{"compound": "bare W(110)", "system": "surface W atom (bonded to 10 W, and to O of the adsorbate; 0.1 Å above the adsorbate-free surface's top heavy atom; one of 2 alike) beside intact adsorbed butanal, coverage 0.88 per nm²", "method": "RPBE ΔSCF on r²SCAN+rVV10 geometries", "remark": "its lab check passed, but had no case like this", "EB(W 4f7/2) (EF = 0, calibrated to one experimental line) [eV]": 31.38, "W 4f7/2 CLS relative to the substrate component [eV]": -0.01}